{"formula": "hexagonal Zn₃Cu₂Gd", "sg": "P6/mmm", "xc": "r²SCAN", "Cu NQCC (absolute value) [MHz]": 12.4, "highest ν_NQR(Cu) [MHz]": 6.19, "EFG Vzz (Zn) [×10²¹ V/m²]": -3.50, "ηQ(Zn)": 0.69, "Zn NQCC (absolute value) [MHz]": 10.3, "highest ν_NQR(Zn) [MHz]": 2.87}